Calculated properties

formula	space group	case	method	remark	result
reduced-density amorphous InGaZnO4 (ρ = 5.24 g cm⁻³)	-	O atom (bonded to 2 Ga and 1 Zn; 3.43 Å from the defect) at an O vacancy (charge +2; the missing O was bonded to 1 Ga and 2 Zn; nearest metals Zn at 1.9 Å, Zn at 2.0 Å, Ga at 2.2 Å, Zn at 3.3 Å and Ga at 3.5 Å)	r2SCAN	not checked against measurements; a learned potential made the glass; without the cell's charged background, about 0.2 eV higher per unit of positive charge; with the core hole its sign may differ	initial-state O 1s core-level binding energy shift relative to the O average in the defect-free film -0.25 eV; initial-state ΔBE(O 1s) vs. the same atom without the defect -0.03 eV
α-quartz silica	P3221	Ga substituting for Si neighboring C substituting for Si, charge -1, atom: Ga with 4 O at 1.81 to 1.85 Å, part of the defect	r2SCAN	-	ground-state partial charge on gallium from Bader analysis 2.01 e